Calculated properties

r²SCAN predicts that the (010) surface plane of AlBN2 (space group Cm, No. 8) (t_film = 4.0 Å) has an IP of 4.93 eV.
HSE06@PBE gives the (100) surface plane of hafnium oxide (space group P4_2/nmc, No. 137) (t_film = 5.3 Å) an IP of 5.64 eV.